First-principles data

When Bi2S3 (Pnma) is measured, the smallest direct gap is 1.7 eV (electrodeposited film). bismuthinite (bismuth sulfide) in Pnma, orthorhombic (-3% strain along the [001] axis, no transverse cell relaxation) was studied in HSE06+D3(BJ), where its calculated minimum direct band gap equals 1.940 eV.

Within HLE16, trigonal BScN2 in P-3m1, trigonal (remark: doubtful) is found to have an average electronic part of the relative permittivity of 6.921 and an isotropically averaged refractive index n(λ → ∞) of 2.631.

Within PET-OMat-S (machine-learned potential), tetragonal Ba3Sc2Cr2As2O5 in I4/mmm, tetragonal (biaxial ε∥ = -2%, (100) plane) is found to have a volume of 18 Å³/atom.

orthorhombic SrCa2MoN4 in Pmn21, orthorhombic (P = 8 GPa) was studied in DFT-r2SCAN, where its orientationally averaged effective hole mass (harmonic average) equals 1.767 m_0.

tetragonal CHN (P = 1 GPa) was studied in PBE0, where its calculated band gap equals 9.1 eV.

Within DFT-HSE06, orthorhombic BaSrPt2Pb6 in Amm2, orthorhombic is found to have a volume of 30 Å³/atom.

Within r2SCAN-L, rhombohedral CoIrGeSi3 in R3m, rhombohedral is found to have a formation energy per atom of -0.3 eV per atom.

monoclinic HfSn2PtS8 in P2/m, monoclinic was studied in rev-vdW-DF2 (remark: doubtful), where its electron effective mass m* equals 0.61 m_0.

Within DFT-PBEsol, NiPt3Si8 in Pm-3m (+2.4% biaxial strain in the (110) plane, other dimensions held) (remark: doubtful) is found to have an E_strained − E_unstrained of 16.78 meV per atom.

Within PBEsol+U+SOC, tetragonal La3Mg4Y in P4/mmm, tetragonal is found to have a DOS within ~0.2 eV of EF of 1.018 states/eV per atom.

Within DFT-r2SCAN, Li2Sn3GeTe6 in C2/m is found to have a volume of 28 Å³/atom.

Within SevenNet-0 (machine-learned potential), hexagonal Ta2Sn in P63/mmc, hexagonal is found to have a volume of 19 Å³/atom.

Within DFT-r2SCAN, rhombohedral CsIO3 (cesium iodate) in R3m, rhombohedral (-2.4% biaxial strain parallel to (0001), zero out-of-plane strain) (remark: without LO-TO splitting) is found to have an ω_max(Γ) of 768 cm^-1.

Pt10CuNi in P2/m was studied in optB86b-vdW (remark: doubtful: it includes the strain energy of another functional's geometry), where its formation energy per atom equals 0.0 eV per atom.

Pb3Sn3Se5Te in C2/m was studied in DFT-r2SCAN, where its volume equals 29 Å³/atom.

triclinic C10H24Cu2N4O8 in P-1, triclinic (P = 8 GPa) was studied in PBEsol+DMFT (remark: not the ground state), where its largest screened d-shell local moment in the paramagnetic phase equals 0.806 Bohr magnetons and its maximum instantaneous local moment of a d shell equals 0.913 Bohr magnetons.

Within PET-OMat-S (machine-learned potential), rhombohedral In2Ni3As in R-3m, rhombohedral is found to have a formation energy per atom of -0.1 eV per atom.

Within DFT-PBEsol, Cs3MoO8 in I-42m is found to have a largest on-site spin moment of 0.861 Bohr magnetons and a median photon energy of the optical transitions of 9.382 eV.

orthorhombic Ti5CrMn6 in Immm, orthorhombic (P = 2.5 GPa) was studied in vdW-DF-C09, where its DOS within ~0.4 eV of EF equals 0.918 states/eV per atom.

monoclinic VAg in P21/m, monoclinic was studied in DFT-PBEsol (remark: doubtful), where its DOS within ~0.2 eV of EF equals 0.766 states/eV per atom and its ⟨vF⟩ equals 3.376 10⁵ m/s.

As measured, Si (diamond, Fd-3m) has a highest zone-centre phonon of 520.2 cm⁻¹ (single crystal, 298 K, Raman scattering). monoclinic Si (silicon) in C2/m, monoclinic was studied in DFT-PBEsol (remark: without LO-TO splitting), where its ω_max(Γ) equals 531 cm^-1.

Within PBEsol+DMFT, tetragonal Cd2InVAs4 in I-4, tetragonal is found to have a largest screened d-shell local moment in the paramagnetic phase of 0.095 Bohr magnetons, a maximum instantaneous local moment of a d shell of 1.817 Bohr magnetons and an effective mass enhancement of 1.106.

Within DFT-r2SCAN, tetragonal SrY4Ag5 in P4/mmm, tetragonal is found to have a B0 of 61 GPa.

tetragonal LuAuAg in I4mm, tetragonal was studied in MACE-MPA-0 (machine-learned potential), where its elastic constant C44 equals 41.65 GPa, its Hill-averaged Poisson ratio equals 0.308, its polycrystalline P-wave velocity equals 3.444 km/s, its aggregate shear-wave velocity VS equals 1.815 km/s and its ΘD (elastic) equals 221.8 K.

Experimentally, TlCuSe (P4/nmm) has a formation enthalpy of -81.37 kJ/mol (298 K, EMF). Within DFT-HSE06, hexagonal TlCuSe in P63/mmc, hexagonal is found to have a formation energy per atom of -0.4 eV per atom.

rhombohedral Al4B3N6P in R3m, rhombohedral was studied in N12 (remark: doubtful: the gap is so narrow that the bands may be inverted), where its electron effective mass m* equals 0.53 m_0.

triclinic Li4In2Al2Se3S5 in P1, triclinic (+1% biaxial strain parallel to (100), zero out-of-plane strain) was studied in DFT-r2SCAN (remark: doubtful), where its orientationally averaged effective hole mass (harmonic average) equals 0.705 m_0.

tetragonal Zr5TaGe4 in P4/m, tetragonal (biaxial ε∥ = +2%, (001) plane) was studied in PET-OMAD-S (machine-learned potential), where its E_strained − E_unstrained equals 9.801 meV per atom and its mean in-plane stress (negative in compression) equals 4.221 GPa.

Within BEEF-vdW, orthorhombic BaCaIn2Bi4 in Imma, orthorhombic is found to have a calculated band gap of 0.0 eV.

Within r2SCAN+D3(BJ), triclinic C22H15Br2O6P in P1, triclinic is found to have a volume of 11 Å³/atom.

CsCl-type AgSc was studied in DFT-PBEsol, where its DOS within ~0.2 eV of EF equals 0.859 states/eV per atom and its ⟨vF⟩ equals 4.347 10⁵ m/s.

monoclinic C28H16N2 in C2/c, monoclinic was studied in HSE06+D3(BJ) (remark: doubtful: the cell isn't fully relaxed), where its calculated minimum direct band gap equals 2.233 eV.